Calculated properties

Compound & Space group & System & Theory & net spin magnetic moment per cell [Bohr magnetons] & Largest single-site spin moment (m$_{max}$) [Bohr magnetons] \\
\hline
CsCdN$_3$O$_6$ & R3 & neutral nitrogen vacancy (VN), periodic cell with 33 atoms & r2SCAN & 1 & 0.377 \\
mullite-type Bi$_2$Al$_4$O$_9$ & - & germanium-for-bismuth substitution (GeBi), 1-in-4 replacement & r2SCAN+D3(BJ)-ATM & 1 & 0.174 \\